DFT results

* gas-phase dissociative ionization e⁻ + SiMe2(NHMe) → SiMe2⁺ + NHMe + 2 e⁻: PBE0-D3(BJ)//ωB97X-D3(BJ) (remark: not checked against measurements) thermochemical threshold energy at 0 K 10.80 eV
* gas-phase dissociative ionization e⁻ + HfF(NMe2) → HfF + NMe2⁺ + 2 e⁻: CCSD(T)//ωB97X-D3(BJ) (remark: not checked against measurements; a ground state's spin is unsure; the ion is taken intact, though it has a lower isomer) thermochemical threshold energy at 0 K 12.93 eV
* gas-phase ion-pair formation e⁻ + OEt → HCHO⁺ + CH3⁻ + e⁻, parent molecule: ethoxyl radical: PBE0-D3(BJ)//ωB97X-D3(BJ) (remark: not checked against measurements; a structure keeps a stray imaginary mode) thermochemical threshold energy at 0 K 11.50 eV
* gas-phase ion-pair formation e⁻ + Al(vinyl) → Al⁺ + C2H3⁻ + e⁻: PBE0-D3(BJ)//ωB97X-D3(BJ) (remark: not checked against measurements) thermochemical threshold energy at 0 K 8.85 eV
* the gas-phase dissociative electron attachment e⁻ + AsHF2 → AsF2⁻ + H: PBE0-D3(BJ)//ωB97X-D3(BJ) (remark: not checked against measurements) thermochemical threshold energy at 0 K 1.67 eV
* gas-phase dissociative electron attachment e⁻ + GaMeCl2 → GaMeCl + Cl⁻: CCSD(T)//ωB97X-D3(BJ) (remark: not checked against measurements) thermochemical threshold energy at 0 K 0.89 eV
* gas-phase ion-pair formation e⁻ + iBu → CH3CH(CH)CH3⁺ (rearranged) + H⁻ + e⁻, parent molecule: isobutyl radical: ωB97M-V//ωB97X-D3(BJ) (remark: not checked against measurements) thermochemical threshold energy at 0 K 9.35 eV
* gas-phase dipolar dissociation e⁻ + Ru(PH3) → PH3⁺ + Ru⁻ + e⁻: PBE0-D3(BJ)//ωB97X-D3(BJ) (remark: not checked against measurements; a species has a lower, rearranged form; an atom's spin-orbit lowering may be too small) thermochemical threshold energy at 0 K 10.03 eV
* gas-phase dissociative ionization e⁻ + Hf(SiMe3)(OMe)3 → Hf(SiMe3)(OMe)2⁺ + OCH3 + 2 e⁻: PBE0-D3(BJ)//ωB97X-D3(BJ) (remark: not checked against measurements) thermochemical threshold energy at 0 K 10.88 eV
* the gas-phase dissociative electron attachment e⁻ + GaMe3(PH3) → GaMe3⁻ + PH3: CCSD(T)//ωB97X-D3(BJ) (remark: not checked against measurements) thermochemical threshold energy at 0 K 0.41 eV
* the gas-phase dissociative electron attachment e⁻ + AsCl → As + Cl⁻: B2GP-PLYP-D3(BJ)//ωB97X-D3(BJ) (remark: not checked against measurements) thermochemical threshold energy at 0 K -0.43 eV
* reaction ZrF(NH2)(g) + e⁻ → ZrF⁺(g) + NH2(g) + 2e⁻: ωB97M-V//ωB97X-D3(BJ) (remark: not checked against measurements; a ground state's spin is unsure) thermochemical threshold energy at 0 K 10.96 eV
* NFCl + Cl⁺ + 2e⁻ channel in the electron ionization of gas-phase NFCl2: r2SCAN-D4//ωB97X-D3(BJ) (remark: not checked against measurements) thermochemical threshold energy at 0 K 14.43 eV
* gas-phase ion-pair dissociation e⁻ + IrCl3Br → IrCl3⁺ + Br⁻ + e⁻: ωB97M-V//ωB97X-D3(BJ) (remark: not checked against measurements; a ground state's spin is unsure) thermochemical threshold energy at 0 K 7.88 eV
* SiF + Br⁺ + 2e⁻ channel in the electron ionization of gas-phase SiFBr: ωB97M-V//ωB97X-D3(BJ) (remark: not checked against measurements) thermochemical threshold energy at 0 K 15.64 eV
* gas-phase dissociative ionization e⁻ + TiCl3(NEt2) → TiCl3 + NEt2⁺ (rearranged) + 2 e⁻: PBE0-D3(BJ)//ωB97X-D3(BJ) (remark: not checked against measurements) thermochemical threshold energy at 0 K 8.17 eV